Simulation summary

At the r2SCAN+rVV10 level, the (101̄0) 180° domain wall in wurtzite GaN (the zigzag inversion boundary IDB*, at +3% biaxial strain across the polar axis) (remark: this method missed its lab check) shows an expansion across the domain wall of 5 pm.